Simulation summary

Task: estimate the r2SCAN result for Zr2Cu2Sn (P4/mbm).
Answer: volume 18.1 Å³/atom

Task: estimate the HSE06 result for ordered Fr2Te0.5Se0.5 (P4/mmm, #123).
Answer: theoretical band gap 2.09 eV

Q: What does r2SCAN give for PbRe2O6 (R-3m, #166)?
A: The nearest neighbours (Re–O) is 1.88 Å and the nearest neighbours (Pb–O) is 2.32 Å.

Task: estimate the r2SCAN+U result for CoSc2SnO6 (R3, #146).
Answer: electron density of states mass 0.57 m_e, effective density of conduction states at 300 K 1.1e+19 per cm³, distance to the next conduction band of its spin 0.22 eV, hole mass 40 m_e, hole density of states mass 32 m_e and effective density of valence states at 300 K 4.5e+21 per cm³

Task: estimate the r2SCAN result for MnCuZn6 (P4/mmm, #123).
Answer: net moment 0.43 μB/atom

Task: estimate the r2SCAN+rVV10 result for Tl5USe4 (C2/m, #12).
Answer: theoretical band gap 0.00 eV

Q: What does r2SCAN give for the 155Gd Mössbauer spectrum of Gd2ZnO4 (C2/m)?
A: The mean isomer shift against a source in SmPd3 is 0.51 mm/s.

Q: What does r2SCAN+rVV10 give for SrLa5Se6 (C2/m)?
A: The reflectance (450 nm) is 9 %, the reflectance (550 nm) is 25 %, the reflectance (633 nm) is 22 % and the reflectance (650 nm) is 24 %.

Task: estimate the r2SCAN shifted to the HSE06 gap + SOC result for Li3YBi2Se6 (C2/m, #12).
Answer: theoretical onset above band gap 0.34 eV, onset of direct absorption at 10 per μm 2.01 eV, direct absorption at 589 nm 16 per μm and efficiency of an ideal solar cell 0.5 μm thick by direct absorption 19.2 %

Q: What does r2SCAN+rVV10 give for ZrInBi (P4/nmm)?
A: The resistivity times mean free path along worst axis is 27.6 ×10⁻¹⁶ Ω m².

Task: estimate the r2SCAN result for Mg2Ag5 (C2/c, #15).
Answer: electrons per atom (filled shells, Ag 4d) 9.9 and band centre from the Fermi level (filled shells, Ag 4d) -5.09 eV

Task: estimate the r2SCAN result for La6ScZn5 (Cmmm).
Answer: colour CIELAB (L*) 82, colour CIELAB (a*) 2, colour CIELAB (b*) -3 and colour CIELAB (C*) 3